Simulation summary

According to DFT (r2SCAN), Ge2Si2C (Imm2) has a ΔEf of 0.38 eV atom⁻¹.
At the rVV10 level, Ti2SiAsTe2 (P-4m2) shows a ΔEf of -0.53 eV atom⁻¹.
At the r²SCAN+rVV10 level, In2Sr2S5 (Ima2) (remark: doubtful: it includes the strain energy of another functional's geometry) shows a ΔEf of -1.54 eV atom⁻¹.
At the MACE-MPA-0 (machine-learned potential) level, Al5PBi2Sb2 (I-4m2) shows a ΔEf of -0.12 eV atom⁻¹.
At the DFT-LDA level, Ni3Hf4 (P6/mmm) shows a ΔEf of -0.32 eV atom⁻¹.
According to DFT (PBEsol), Lu6AsS4 (Cmcm) has a ΔEf of -1.69 eV atom⁻¹.
At the PET-OMat-S (machine-learned potential) level, ZrU2 (P6/mmm) shows a ΔEf of 0.13 eV atom⁻¹.
In experiments on BiAgSe2 (P-3m1), the formation enthalpy is -94.1 kJ/mol (298 K, EMF). According to WC, BiAgSe2 (R3m) has a ΔEf of -0.02 eV atom⁻¹.